DFT results

H-decorated O vacancy near the interface of amorphous SiO2 on amorphous InGaZnO4 (interface model 2), 3.4 Å into the amorphous InGaZnO4 from interface 2 | TASK (remark: one site in one model; shallow levels aren't counted; the passivant doesn't stay bonded at the defect; includes a wider rearrangement of the stack; its depth differs with its charge) | most stable defect charge state with the Fermi energy at the amorphous InGaZnO4 valence-band edge: 3 e | stable charge state with the Fermi level at the conduction band minimum of a-InGaZnO4: 1 e